Computed values

CaAgN in P42/mmc was studied in PBEsol, where its cell volume per atom equals 17.0 Å³ per atom.
Te in #69 was studied in rev-vdW-DF2, where its average DOS within approximately ±0.4 eV of the Fermi level equals 0.703 states/eV per atom and its maximum zone-centre phonon frequency ω_max of the modelled cell equals 132.5 1/cm.
Within rev-vdW-DF2, PdPtZn10 in #12 is found to have an average DOS within approximately ±0.4 eV of the Fermi level of 0.246 states/eV per atom.
Ba2CuAgCd2S5 in #8 (+2.25% biaxial (001) strain at constant perpendicular cell length) was studied in HSE06, where its calculated min. direct gap equals 1.872 eV, its strain energy per atom equals 8.531 meV/atom and its average in-plane stress (tensile positive) equals 2.402 GPa.
Within vdW-DF-cx, Al2AsSb in R3m is found to have a calculated min. direct gap of 0.559 eV.
Within HSE06, EuAuGe in P-6m2 is found to have a lowest optical phonon frequency at Γ (imaginary shown as negative) of 95.37 1/cm.
Within PBEsol, ordered Zr0.5Ti0.5ZnCuIn in #115 is found to have a bulk modulus B of 118 GPa.
HfTiSi in #189 was studied in LDA, where its average DOS within approximately ±0.2 eV of the Fermi level equals 0.547 states/eV per atom.
Mg2Hg5S7 in #160 was studied in r2SCAN, where its calculated min. direct gap equals 0.424 eV.
Within PBEsol, Rb2VCl3F in #71 (remark: not the ground state) is found to have a formation energy per atom of -1.89 eV per atom.
HgPb3Sn2Te6 in #12 was studied in r2SCAN, where its cell volume per atom equals 32.9 Å³ per atom.
Zn4RhNi in I4/mmm was studied in HSE12s, where its cell volume per atom equals 16.0 Å³ per atom.
Hf2ZrIr6Pt3 in #12 (+0.75% biaxial strain parallel to (001)) was studied in HSEsol, where its cell volume per atom equals 15.3 Å³ per atom.
NaGaSnO4 in #82 was studied in PBEsol, where its cell volume per atom equals 16.0 Å³ per atom.
RuPtO4 in #65 (pressure: 4 GPa) was studied in HSE12s+SOC (remark: doubtful), where its calculated min. direct gap equals 1.713 eV.
Within PET-OMAD-S (machine-learned potential), Zn4SnS3Se2 in #44 (remark: without LO-TO splitting) is found to have a maximum zone-center phonon frequency (no LO-TO splitting) of 248 1/cm.